Simulation summary

The (001) surface of NiPt3B2 (C2/m) (ending in PtB over Ni) was studied in DFT-r2SCAN, where its surface energy σ equals 1.9 J m⁻².
Within DFT-r2SCAN, the (001) surface of K2NaCo(CN)6 (P21/c) (ending in N over K and C, from the bulk band edges) is found to have an ionization potential of 7.1 eV.